Calculated properties

Compound; Case; Theory; Result
TS‡ of the gas-phase silylation Si2H6 + Nb(N(CH3)2)5 → SiH3N(CH3)2 + Nb(N(CH3)2)4(SiH3); singlet path; ωB97X-D3(BJ); "r_Nb–N (breaking bond) 2.32 Å; Mayer bond order of the breaking Nb–N bond 0.35; r_Si–Si (bond being broken) 2.48 Å; Mayer bond order (MBO) of the Si–Si bond being broken 0.73; length of the forming Nb–Si bond 3.03 Å; MBO of the forming Nb–Si bond 0.34"
the product complex of the gas-phase protolysis Nb((CH3)3CN)(N(CH3)2)3 + CH3CH(CH3)OH → Nb(CH3CH(CH3)O)((CH3)3CN)(N(CH3)2)2 + HN(CH3)2; singlet; ωB97X-D3(BJ); "r_Nb–N (bond cleaved in the reaction) 2.44 Å; Nb-N MBO (bond broken on reaction) 0.30; r_H–O (bond cleaved in the reaction) 2.60 Å; H-O MBO (bond broken on reaction) 0.00; Nb-O internuclear distance for the bond formed in going from reactants to products 1.98 Å; Mayer bond order for the niobium–oxygen bond established in the course of the reaction 0.81"